Computed values

With PBEsol, we obtain for Mn3V3Si2 (Pn-3m) (remark: doubtful: the cell and its end members may not have kept one structure) an energy of mixing ΔE_mix (reference states: Mn3Si and V3Si, both in space group Fm-3m) of 72.43 meV/atom.